Calculated properties

r2SCAN run on Sb_Zn-doped MgZnO2 (Pmc21) at 12.5% site fraction, 2.6×10²¹ Sb/cm³, chemically ordered alloy, supercell of neutral dopants, lattice constants from undoped r2SCAN, m dopant site, SOC not included (remark: not checked against measurements; the host is distorted throughout the cell; another form is close in energy, and other methods may prefer it) finished: computed gap between the doped cell's filled and empty bands (at the sampled k-points) = 0.446 eV
r2SCAN+rVV10 run on In-doped wurtzite GaN with In on 16.7% of cation sites, Ga40In8N48 SQS (one configuration), (0001) film strained biaxially by +3%, homogeneous +P to -P or reverse switching through the layered hexagonal structure (remark: this method missed its lab check; real films switch at far lower fields) finished: intrinsic coercive field from the path's steepest slope (forward) = 33.1 MV/cm, intrinsic coercive field from the path's steepest slope (backward) = 33.0 MV/cm
optB88-vdW//rev-vdW-DF2 run on the reaction SiH4* → SiH3* + H* on Co/Si-terminated CoSi(100) precovered with 3.2 Me-amd per nm², 1.56 nm² cell, Me-amd: N,N'-dimethylacetamidinate (remark: the same calculation in rev-vdW-DF2 missed its lab check on clean surfaces' barriers; the layer rearranges into a lower form than its reference; the layer has a lower arrangement that the search missed) finished: reverse activation barrier from the separately adsorbed products = 0.69 eV
RPBE run on diffusion of the N vacancy along the Σ9 (221)[1-10] symmetric tilt grain boundary in rock-salt TiN (remark: not checked against measurements) finished: migration barrier (along [1-10]) = 1.09 eV, migration barrier (along [11-4]) = 2.34 eV, migration barrier in the easiest direction minus the bulk's = -2.24 eV, migration barrier in the easiest direction minus the bulk's, plus the segregation energy = -2.33 eV
r2SCAN run on GeTe [R3m], cleavage on the (0001) plane, polar rhombohedral structure, cut between atomic planes 2.24 Å apart, with Ge outermost on one side and Te on the other finished: density of broken bonds = 19.7 per nm², longitudinal elastic stiffness along the plane's normal = 30 GPa
PBEsol on HSE06 geometries run on α-Al2O3 [R-3c], Ca on Al's site next to Ge on Al's site, charge +1, spin 1/2, about C1 symmetry, nucleus: Al with 6 O at 1.80 to 2.18 Å, 2.18 Å from the atom with the most spin (remark: the isotropic part lacks core polarization) finished: isotropic ²⁷Al hyperfine coupling a = -14.2 MHz, axial ²⁷Al hyperfine coupling b (A∥ = a + 2b) = 0.07 MHz
G0W0@ωB97X-D3(BJ)//ωB97X-D3(BJ) run on gaseous In(OiPr)2, name: diisopropoxoindium (remark: not checked against measurements) finished: binding energy of occupied level 1 (counted from the highest, with levels of like energy grouped) = 8.0 eV, binding energy of occupied level 2 (counted from the highest, with levels of like energy grouped) = 9.5 eV, binding energy of occupied level 3 (counted from the highest, with levels of like energy grouped) = 9.5 eV, binding energy of occupied level 4 (counted from the highest, with levels of like energy grouped) = 9.9 eV, binding energy of occupied level 5 (counted from the highest, with levels of like energy grouped) = 10.2 eV, binding energy of occupied level 6 (counted from the highest, with levels of like energy grouped) = 10.4 eV
rev-vdW-DF2//r2SCAN+rVV10 run on Ge(100)-(2×1):H (one H on each dimer atom) with 4.7 H per nm² replaced by F, 1.28 nm² supercell (remark: r2SCAN+rVV10 missed its lab check on level shifts) finished: shift of the vacuum level from the unmodified surface (against the potential deep in the slab) = 1.72 eV
r2SCAN run on amorphous In-Zn-O with In:Zn = 1:2, 12 O atoms (those within 4 Å of the defect) at an O vacancy (charge 0; the missing O was bonded to 2 In and 1 Zn; nearest metals In at 1.6 Å, Zn at 1.6 Å, In at 2.1 Å, Zn at 2.9 Å and Zn at 3.2 Å) (remark: not checked against measurements; a learned potential made the glass) finished: mean initial-state O 1s binding-energy shift (relative to the same atoms without the defect) = 0.02 eV
r2SCAN ΔSCF on r2SCAN+rVV10 geometries run on hydroxyl-terminated wurtzite ZnO(0001) with bridging OH at a surface density of 5.6 nm⁻², C atom (bonded to 2 H, C and Zn) of intact adsorbed ZnEt2, adsorption density 0.92 nm⁻² (remark: not checked against measurements; the slab has an unscreened polarization field; at best metastable, as a reacted form is lower; a bond of the surface opens) finished: core-level C 1s binding-energy shift (relative to C bonded to 2 H, C and Zn in gaseous ZnEt2) = -2.25 eV, initial-state part of the C 1s shift (relative to C bonded to 2 H, C and Zn in gaseous ZnEt2) = -0.62 eV, final-state (screening) part of the C 1s shift (relative to C bonded to 2 H, C and Zn in gaseous ZnEt2) = -1.63 eV
optB86b-vdW on r2SCAN geometries run on Ni2Al3 [P-3m1, trigonal], vacancy-assisted Co migration, Al-substitutional, in a pair with V_Al, rich limits at Δμi = 0 or zero vacancy formation energy, whichever is reached first, without other compounds (remark: the same calculation in r2SCAN missed its lab check; an upper bound; diffusion in real samples may be far faster) finished: activation energy of diffusion with equilibrium vacancies (Ni-rich) = 2.59 eV, activation energy of diffusion with equilibrium vacancies (Al-rich) = 3.62 eV
r2SCAN ΔSCF run on monoclinic hafnia [P21/c, monoclinic], complex formed by Y replacing Hf and Sc replacing Hf (Y_Hf–Sc_Hf), charge 0, atom: Sc with 7 O at 2.06 to 2.29 Å, part of the defect (remark: such values missed their lab check, which had only other elements) finished: core-level Sc 2p binding-energy shift (relative to Sc on Hf's site at charge -1) = 0.27 eV, initial-state part of the Sc 2p shift (relative to Sc on Hf's site at charge -1) = 0.29 eV, final-state (screening) part of the Sc 2p shift (relative to Sc on Hf's site at charge -1) = -0.02 eV